Computed values

dissociation of adsorbed CH3CCH2 into CH3CCH* and H* on Al-terminated Ni2Al3(10-11); harmonic transition-state theory on rev-vdW-DF2 (remark: this method missed its lab check on barriers); decadic logarithm of the forward rate coefficient in s⁻¹ at 200 °C: 8.3; decadic logarithm of the forward rate coefficient in s⁻¹ at 300 °C: 9.1; decadic logarithm of the forward rate coefficient in s⁻¹ at 400 °C: 9.8; log10 of the backward rate constant in site⁻¹ s⁻¹ at 300 °C and unit coverages: 4.8